crystal  symmetry  method  Pd 4d orbital occupancy per atom  centroid of the occupied Pd 4d PDOS (EF = 0) [eV]  Al 3p orbital occupancy per atom  centroid of the occupied Al 3p PDOS (EF = 0) [eV]
LiPd2Al4  R-3m, no. 166  r2SCAN meta-GGA  9.3  -4.32  2.2  -3.44